First-principles data

Formula  Space group  Case  Functional  Remark  Result
(100) InPd2Ti2 surface  P4/mbm, tetragonal  7.4 Å film  HISS  -  electron work function 3.8 eV
RhPd3Y2Ge4  C222, orthorhombic  Pd-site Cu (CuPd) (4-fold site), 1 in 9  HSE06 hybrid DFT  -  electronic DOS in a window of about ±0.4 eV centered on the Fermi energy 0.395 states/eV per atom
ThLi2As2  P-3m1, trigonal  As-site Te (TeAs), 1 in 18  r²SCAN+SOC  doubtful: it includes the strain energy of another functional's geometry  energy of substitution 0.2 eV
Ti2TeSe6  C2/m, monoclinic  2D sheet, 1 layer  rVV10  doubtful: the gap is so narrow that the bands may be inverted  hole effective mass (harmonic mean over directions) 0.735 m_0
BaAgSbSe3  P21/m  Pb substituting for Sb, 1 in 4  DFT-LDA  doubtful: it includes the strain energy of another functional's geometry  energy of substitution 0.0 eV
(100) Sn4Ir surface  P4/nbm, tetragonal  6.3 Å film  WC  doubtful: it includes the strain energy of another functional's geometry  surface energy 0.7 J m⁻²
Ga5ScN6  Pmm2  -  GFN1-xTB (tight binding)  -  cell volume per atom 12 Å^3/atom
Ti2Mo3Si4  P21/c  As substituting for Si (next to 4 Mo, 1 Si and 4 Ti), 1 in 16  r2SCAN meta-GGA  -  electronic DOS in a window of about ±0.4 eV centered on the Fermi energy 0.668 states/eV per atom
GaZnAg6  P4/mmm, tetragonal  neutral missing Zn atom (VZn), 32-atom cell  r2SCAN meta-GGA  -  electronic DOS in a window of about ±0.4 eV centered on the Fermi energy 0.285 states/eV per atom
ordered GeS1.5Se0.5  Cm, monoclinic  Se-site Te (TeSe), 1 in 6  HISS  -  computed largest gap near EF 2.745 eV; computed gap between the highest occupied and lowest unoccupied levels 2.745 eV
(100) stannite-type CdCu2SiTe4 surface  -  9.1 Å film  HSE06 hybrid DFT  doubtful: the cells may differ in a second way, such as a distortion that only some of them made, so their differences needn't come from the stated change  computed bandgap 1.0 eV
(100) GaZn3Ca surface  I4mm, tetragonal  6.3 Å film  DFT (PBEsol)  -  electron work function 3.7 eV
Pd3K2Te4  Fmmm, orthorhombic  Te-site Br (BrTe), 1 in 16  r2SCAN meta-GGA  -  lattice parameter a 6.592 angstrom; cell parameter along the b axis 11.85 angstrom; cell parameter along the c axis 14.00 angstrom; ⟨dNN⟩ (dopant site, 3-fold coordination) 2.696 angstrom; ΔV_atom/V_atom -0.733 %
Sc10Ga3As3  P-62m  -  PET-OMAD-S (machine-learned potential)  -  enthalpy of formation -0.9 eV per atom
BaSrAu6Ga4  P6/mmm  -  r²SCAN+D4  doubtful  electronic DOS in a window of about ±0.4 eV centered on the Fermi energy 0.441 states/eV per atom
Pb2SeTe  Pm  As substituting for Te (site 3 of 3), 1 in 6  PET-MAD-S 1.6 (machine-learned potential)  -  energy of substitution 0.8 eV